DFT results

reaction Al(CH3CH(CH2)CH3)(iPr-amd)* → Al(iPr-amd)* + CH3CH(CH2)CH3* on Al/Ni-terminated NiAl(110), iPr-amd: N,N'-diisopropylacetamidinate by rev-vdW-DF2 → Al-C distance in the transition state (breaking bond) 3.06 Å, magnitude of the transition state's imaginary frequency (rigid slab) 54 cm-1, net Bader charge on the adsorbate in the transition state 0.15 e, zero-point correction to the forward barrier -0.05 eV
reaction Al(Me-amd)(CH3)* → Al(Me-amd)* + CH3* on Al-terminated θ-CuAl2(001) precovered with 8.2 N per nm², 1.46 nm² cell, Me-amd: N,N'-dimethylacetamidinate by rev-vdW-DF2 (remark: the saddle has no imaginary mode on a rigid slab; the surface itself rearranges; the search may have missed a lower arrangement of the layer; may include a further rebuilding of the surface) → Al-C distance in the transition state (breaking bond) 3.19 Å, net Bader charge on the adsorbate in the transition state -0.94 e, zero-point correction to the forward barrier -0.02 eV
surface reaction Al(CH$_{3}$)_ad → Al_ad + CH$_{3}$_ad on Rh(111) by rev-vdW-DF2 → Al-C distance in the transition state (breaking bond) 2.65 Å, magnitude of the transition state's imaginary frequency (rigid slab) 134 cm-1, net Bader charge on the adsorbate in the transition state 1.04 e, zero-point correction to the forward barrier -0.03 eV
the reaction Al(CH3)2Cl* → Al(CH3)Cl* + CH3* on Al/Sc-terminated Al3Sc(111) by rev-vdW-DF2 → Al-C distance in the transition state (breaking bond) 2.36 Å, magnitude of the transition state's imaginary frequency (rigid slab) 185 cm-1, net Bader charge on the adsorbate in the transition state -1.03 e, zero-point correction to the forward barrier -0.03 eV
reaction Al(C2H5)2(EtCp)* → Al(C2H5)2* + (EtCp)* on Al/Co-terminated CoAl(110) by rev-vdW-DF2 → Al-C distance in the transition state (breaking bond) 3.11 Å, magnitude of the transition state's imaginary frequency (rigid slab) 69 cm-1, net Bader charge on the adsorbate in the transition state -0.43 e, zero-point correction to the forward barrier -0.07 eV
the reaction Al(CH3)Cl* → AlCl* + CH3* on Mo(321) by rev-vdW-DF2 → Al-C distance in the transition state (breaking bond) 2.30 Å, magnitude of the transition state's imaginary frequency (rigid slab) 138 cm-1, net Bader charge on the adsorbate in the transition state -0.14 e, zero-point correction to the forward barrier -0.03 eV
the reaction Al(CH3)3Cl* → Al(CH3)2Cl* + CH3* on Al/Ir-terminated IrAl(110) by rev-vdW-DF2 → Al-C distance in the transition state (breaking bond) 2.77 Å, magnitude of the transition state's imaginary frequency (rigid slab) 22 cm-1, net Bader charge on the adsorbate in the transition state -0.28 e, zero-point correction to the forward barrier -0.01 eV
Al(CH$_{3}$)* + H* → Al* + CH$_{4}$* on the Co(0001) surface by rev-vdW-DF2 → Al-C distance in the transition state (breaking bond) 2.15 Å, C-H distance in the transition state (forming bond) 1.49 Å, magnitude of the transition state's imaginary frequency (rigid slab) 1324 cm-1, net Bader charge on the adsorbate in the transition state 0.98 e, zero-point correction to the forward barrier -0.05 eV
reaction AlH2(Cp)* → AlH2* + (Cp)* on Al-terminated RuAl(100) by rev-vdW-DF2 → Al-C distance in the transition state (breaking bond) 2.74 Å, magnitude of the transition state's imaginary frequency (rigid slab) 55 cm-1, net Bader charge on the adsorbate in the transition state -0.96 e, zero-point correction to the forward barrier -0.08 eV
reaction Al(CH3CH(CH2)CH3)2(CH3)* → Al(CH3CH(CH2)CH3)(CH3)* + CH3CH(CH2)CH3* on Al-terminated Al3Ti(110) by rev-vdW-DF2 → Al-C distance in the transition state (breaking bond) 2.26 Å, magnitude of the transition state's imaginary frequency (rigid slab) 90 cm-1, net Bader charge on the adsorbate in the transition state -0.57 e, zero-point correction to the forward barrier -0.02 eV
reaction Al(CH3)3Cl* + Cu* → Al(CH3)2Cl* + Cu(CH3)* on Cu(111) by rev-vdW-DF2 (remark: the saddle is only one stage's, and another may be higher; DFT didn't follow the whole path) → Al-C distance in the transition state (breaking bond) 3.48 Å, C-Cu distance in the transition state (forming bond) 1.96 Å, magnitude of the transition state's imaginary frequency (rigid slab) 42 cm-1, net Bader charge on the adsorbate in the transition state -0.05 e, zero-point correction to the forward barrier 0.04 eV
dissociation of adsorbed Al(C$_{2}$H$_{5}$)(CH$_{3}$O) into adsorbed Al(CH$_{3}$O) and C$_{2}$H$_{5}$ on the Al-terminated Al$_{3}$Ta(110) surface by rev-vdW-DF2 → Al-C distance in the transition state (breaking bond) 2.45 Å, magnitude of the transition state's imaginary frequency (rigid slab) 51 cm-1, net Bader charge on the adsorbate in the transition state -0.74 e, zero-point correction to the forward barrier -0.04 eV
elementary step Al(CH$_{3}$)$_{3}$F* + TiF$_{3}$* → Al(CH$_{3}$)$_{2}$F* + Ti(CH$_{3}$)F$_{3}$* on the Al-terminated (110) surface of γ-TiAl by rev-vdW-DF2 → Al-C distance in the transition state (breaking bond) 3.00 Å, C-Ti distance in the transition state (forming bond) 2.17 Å, magnitude of the transition state's imaginary frequency (rigid slab) 109 cm-1, net Bader charge on the adsorbate in the transition state -1.49 e, zero-point correction to the forward barrier 0.00 eV
loss of one CH$_{3}$CH(CH$_{2}$)CH$_{3}$ ligand from Al(CH$_{3}$CH(CH$_{2}$)CH$_{3}$)3Cl* to form Al(CH$_{3}$CH(CH$_{2}$)CH$_{3}$)2Cl* + CH$_{3}$CH(CH$_{2}$)CH$_{3}$* on the aluminum/rhodium-terminated RhAl(110) facet by rev-vdW-DF2 → Al-C distance in the transition state (breaking bond) 3.06 Å, magnitude of the transition state's imaginary frequency (rigid slab) 59 cm-1, net Bader charge on the adsorbate in the transition state -0.29 e, zero-point correction to the forward barrier 0.05 eV
decomposition of adsorbed Al(CH$_{3}$)$_{2}$ to adsorbed Al(CH$_{3}$) and adsorbed CH$_{3}$ on the Ni(111) surface by rev-vdW-DF2 → Al-C distance in the transition state (breaking bond) 2.42 Å, magnitude of the transition state's imaginary frequency (rigid slab) 70 cm-1, net Bader charge on the adsorbate in the transition state 0.91 e, zero-point correction to the forward barrier -0.01 eV